Calculated properties

Calculations on a GaAl2P3(010) slab in Imm2, #44 (thickness t = 5.8 Å) with HSE06@PBE yield a calculated E_gap of 1.19 eV.
Calculations on a FeCo2(11-20) slab in P-6m2, #187 (thickness t = 6.1 Å) with PET-OMat-S (machine-learned potential) yield a surface energy per unit area of 2.41 J m-2.
Calculations on MgAl2TiN4 in P-6m2 with PET-OMAD-S (machine-learned potential) yield a C44 of 122.7 GPa, a largest normal-mode wavenumber at the simulation cell's Brillouin-zone center of 763.5 cm^-1, a νH of 0.298, an isotropic aggregate VP of 9.311 km/s, a polycrystalline shear wave velocity of 4.995 km/s and a Debye temperature derived from elastic moduli of 750.9 K.
With PET-OMat-S (machine-learned potential), we obtain for CrPtTe4 in P-3m1, #164 a lowest zone-centre optic mode frequency (negative when imaginary) of 27.44 cm^-1.